DFT results

A C atom (in C9H27N3Sn; bonded to 3 H and N; one of 6 alike) of reacted Sn(iPr)(NMe2)3 (turned into C9H27N3Sn (with H2 from the slab, on O)) on SiO₂(101) (α-cristobalite, single SiOH: 4.9 nm⁻²) (coverage 0.61 per nm²) was studied in HSE06 ΔSCF on r2SCAN+rVV10 geometries (remark: its lab check passed, but had no case like this; other products may be lower), where its C 1s core-electron binding energy (CEBE) from the adsorbate-free substrate's vacuum level on a scale anchored to one measured line equals 291.84 eV.